When tetragonal (P42/nmc) ZrO2 with Ge on 6.25% of the cation sites (clamped to the polar phase's (001) plane at 0% biaxial strain, in its own lowest orientation, one quasi-random Zr30Ge2O64 cell) is calculated with r²SCAN+rVV10, the mean net Bader charge of Ge is 2.50 e, the mean net Bader charge of Zr is 2.69 e and the mean net Bader charge of O is -1.34 e.